CaCo2Si2 (space group Pnma, #62) by r2SCAN → bulk modulus B 103 GPa
Nb5S2 (space group I4/mmm, #139) by r2SCAN+rVV10 → bulk modulus B 111 GPa